Simulation summary

crystal & space group & system & functional & remark & result \\
\hline
amorphous In-Ga-Zn-O (In:Ga:Zn = 1:1:2) & - & In atom (bonded to 6 O at 2.04 to 2.26 Å), quenched structure 1, no defects & LAK on r2SCAN geometries & such values missed their lab check, which had only other elements; a learned potential made the glass & indium-115 quadrupolar coupling C_Q -157 MHz \\
adsorbed HCl on NiSi(111) (mixed Ni/Si termination, 2.6 Si/nm² preadsorbed) & - & simulation cell of 1.16 nm² in the surface plane & rev-vdW-DF2 & - & q_Bader(ads) -0.08 e; adsorption-induced work function shift Δφ 0.30 eV; highest harmonic vibrational frequency of the adsorbate 2509 cm^-1 \\
non-crystalline SiO2 with 4.1 surface OH groups per square nanometer & - & RuO4 adsorbed on a full inhibitor layer of methanesulfonic acid (bound by MeSO3H + OH* → CH3SO3* + H2O; 3.4 per nm²), less one molecule per cell,, lateral cell area: 1.45 nm² & HSE06-D3(BJ)//r2SCAN+rVV10 & not checked against measurements; one patch of a glass that a learned potential made; the slab has a lower form & molecular ΔE_ads (negative for binding) -0.63 eV \\
the gas-phase reaction HfF3Cl → HfF3 + Cl & - & - & PBE0-D3(BJ) & - & d(Hf-Cl) to the leaving ligand in the reactant 2.324 Å; total Mayer-Wiberg bond order to the leaving ligand 1.01; relaxed force constant of the breaking bond 254 N/m; Σq_Bader over the atoms of the leaving ligand, reactant state -0.64 e; electronic dissociation energy to frozen fragments 530 kJ mol⁻¹ \\
the fourth transition state in the aqueous cleavage of the Si-Si bond of Si(SiH3)F2-SiH3 (a cluster model of silicon) by water (helped by ethylenediamine) & - & 3 further explicit waters, etchant at 1 mol/L, associative path; at this point: H transfer & ωB97M-V/SMD//B3LYP-D4 & - & IAO atomic charge at the Si centre 1.60 e; IAO atomic charge on the departing Si atom -0.04 e \\
cyclo[C(CHCH3)CCHCHCH]* ⟶ cyclo[C(CCH3)CCHCHCH]* + H* on NiSi2(111) with Si termination & - & - & RPBE//rev-vdW-DF2 & - & forward activation barrier from the adsorbed reactant 1.21 eV \\
gaseous ReH4⁺ & - & triplet, cation of: rhenium tetrahydride & B2GP-PLYP-D3(BJ)//ωB97X-D3(BJ) & the singlet is spin-contaminated, so the true gap is probably about twice this & relative electronic energy of the singlet (triplet = 0) 0.49 eV \\
Cl on O's site in amorphous In-Ga-Zn oxide (In:Ga:Zn = 2:1:2) & - & mean over sites & HISS & a learned potential made the glass; not checked against measurements; some of its traps are shallow in r2SCAN, and may ionise in a larger cell & E_CBM - E(+/−) -0.63 eV \\
hydroxylated α-Al2O3(0001) with 15.3 bridging OH/nm² & - & reaction O-H* + O-Co(C5H5)* → (O)2Co* + CpH (later ligand exchange; following O-H* + CoCp2 → O-Co(C5H5)* + CpH; the grafted Co is bonded to one O and two OH of the surface), 1.37 nm² slab cell & ωB97M-V//r2SCAN+rVV10 & not checked against measurements; the reference surface isn't in its lowest form; the surface rearranged as it relaxed & E_des of the gaseous product 1.30 eV \\
hydrogen interstitial (H_i) in a-In-Ga-Zn-O with In:Ga:Zn = 3:2:1 & - & -1 charge, hydroxyl H on an O linked to Ga at 1.97 Å and In at 2.22, 2.36 Å, next O at 1.6 Å from H & r2SCAN & a learned potential made the glass; this method's wavenumbers just missed their lab check & ω(O-H), harmonic stretch 2882 cm^-1; d(O–H) 1.007 Å; Bader charge on H 0.64 e \\
HfZrO4 & P21 & S on O's site, an ordered alloy, on the 2a site with 2 Zr + 1 Hf + 1 O neighbours at a mean 2.21 Å & r2SCAN with HSE06 band edges & a further charge may be stable & highest stable charge state 4 e; lower limit of the stable charge states 0.00 e \\
Si(111), with one H on each top Si atom & - & etch step (*Si)3SiH + HBr(g) → (*Si)3SiBr + H2(g) (HBr replacing H), 1.15 nm² cell & transition-state theory on RPBE//r2SCAN+rVV10 & r2SCAN+rVV10 missed its lab check on barriers & common logarithm of the reaction frequency per free site in s⁻¹ at 25 °C, gas supplied at 1 Torr -22.0; common logarithm of the reaction frequency per free site in s⁻¹ at 250 °C, gas supplied at 1 Torr -11.2; common logarithm of the reaction frequency per free site in s⁻¹ at 600 °C, gas supplied at 1 Torr -5.4 \\
Cu2O(100) with a bridging OH density of 5.6 nm⁻², as a model of the native oxide on Cu & - & reaction O-H* + Mo(NtBu)2(NMe2)2 → O-Mo(NtBu)(NHtBu)(NMe2)2* (Mo(NtBu)2(NMe2)2 = bis(tert-butylimido)bis(dimethylamido)molybdenum), surface cell area 1.43 nm², p = 10 Pa & transition-state theory on rev-vdW-DF2//r2SCAN+rVV10 & this method missed its lab check on sticking probabilities; a higher saddle may lie on the way; an unconfirmed saddle; from a constrained structure, not a true saddle; with estimated vibrations & log k (base 10, k in s⁻¹) for the surface reaction from the adsorbed state at 250 °C 5.3 \\
decomposition of adsorbed CH3C to adsorbed CH3 and adsorbed atomic carbon on Si-terminated TaSi2(10-12) & - & - & rev-vdW-DF2 & this method missed its lab check; the surface itself rearranges & forward activation barrier from the adsorbed reactant 2.03 eV \\
gas-phase dissociation n-C4H10⁺ → nPr⁺ (rearranged) + CH3 & - & parent molecule: butane & ωB97M-V//ωB97X-D3(BJ) & not checked against measurements & reaction energy for dissociation at 0 K 0.73 eV \\
α-gallium nitride & - & nitrogen self-interstitial, charge 0, spin 1/2, about Cs symmetry, nucleus: N with 1 N at 1.34 Å and 2 Ga at 1.88 to 1.90 Å, part of the defect and with the most spin & HSE06 & - & p-orbital spin population in the atom's PAW sphere 0.414 electrons \\
clean Si0.25Ge0.75(001)-(2×1) & - & reaction PH3(g) → PH2* + H* (dissociative adsorption) at the two atoms of one dimer (bare Si and bare Si), 2.51 nm² slab cell & transition-state theory on RPBE//r2SCAN+rVV10 & r2SCAN+rVV10 missed its lab check on barriers; one random arrangement of the alloy & log10 of the number of barrier crossings per second per free site from the gas at 1 Torr, 400 °C 1.7; log10 of the number of barrier crossings per second per free site from the gas at 1 Torr, 500 °C 1.8; log10 of the surface reaction rate constant in s⁻¹, starting from the adsorbed state, at 300 °C 6.9; log10 of the surface reaction rate constant in s⁻¹, starting from the adsorbed state, at 400 °C 7.8; log10 of the surface reaction rate constant in s⁻¹, starting from the adsorbed state, at 500 °C 8.4 \\
Pt2Al3 & P-3m1, No. 164 & - & LAK & not checked against measurements & resistivity–mean free path product for transport along a, constant-λ approximation 14.4 ×10⁻¹⁶ Ω m²; resistivity–mean free path product for transport along c, constant-λ approximation 29.2 ×10⁻¹⁶ Ω m²; direction-averaged ρ₀λ product (constant mean free path approximation) 17.3 ×10⁻¹⁶ Ω m² \\
amorphous In-Ga-Zn-O (In:Ga:Zn = 5:1:6) & - & Zn atom (bonded to 4 O at 1.88 to 2.01 Å), quenched structure 4, no defects & LAK on r2SCAN geometries & such values missed their lab check; a learned potential made the glass & ⁶⁷Zn C_Q 17.3 MHz \\
bare (0001) face of ruthenium & - & reaction MoCl5 → MoCl4* + Cl* at a full inhibitor layer of pyridine (bound by pyridine → pyridine*; 2.5 per nm²), less one molecule per cell,, surface cell area 1.57 nm², p = 10 Pa & transition-state theory on optB88-vdW//r2SCAN+rVV10 & not checked against measurements; the product can fall back, so it assumes a further step that takes 1 s; with estimated vibrations & log10 of the net rate per site in s⁻¹ at 250 °C, ignoring competing reactions 2.7; log10 of the net rate per site in s⁻¹ at 400 °C, ignoring competing reactions 2.2; log10 of the net rate per site in s⁻¹ at 550 °C, ignoring competing reactions 1.9 \\
HCOOH on fluorinated m-HfO2(001) (7.6 bridging F/nm²) & - & adsorbed as the whole molecule, 0.95 per square nanometre & r2SCAN+rVV10 & not checked against measurements; one of several forms of this termination; the surface is metastable, as it has a lower form & adsorption energy, negative when adsorption is favourable -1.58 eV \\
GaF3(01-12) at its fivefold site & - & ligand transfer F* + AlCl(CH3)2 → CH3* + AlFCl(CH3), which hands CH3 to a top Ga atom (originally bonded to 5 F), lateral cell area of 2.01 nm² & transition-state theory on rev-vdW-DF2//r2SCAN+rVV10 & r2SCAN+rVV10 missed its lab check on barriers; the products lie above the transition state & log10 of the surface reaction rate constant in s⁻¹ at 150 °C, from the adsorbed state 6.0; log10 of the surface reaction rate constant in s⁻¹ at 250 °C, from the adsorbed state 7.1; log10 of the surface reaction rate constant in s⁻¹ at 350 °C, from the adsorbed state 7.8 \\
AlN(0001) having three Al–NH2 and one Al–NH3 per four top-layer Al atoms, with 6.0 Al–NH2 per nm² then converted to Al–Br & - & removal of one surface atom as AlBr3(g), lateral cell area of 1.00 nm² & rev-vdW-DF2//r2SCAN+rVV10 & not checked against measurements; a rebuilt layer, which a real surface needn't reach; an upper bound; the polar slab has an unscreened field & ΔE_removal at the most favorable site found, with any ligands drawn from the surface 3.34 eV \\
Cp-covered Co(0001) & - & simulation cell of 0.85 nm² in the surface plane & r2SCAN+rVV10//rev-vdW-DF2 & not checked against measurements & integral formation energy per adsorbate at 1.2 nm⁻², CH4(g)/H2(g) references 4.96 eV; integral formation energy per adsorbate at 2.4 nm⁻², CH4(g)/H2(g) references 5.22 eV \\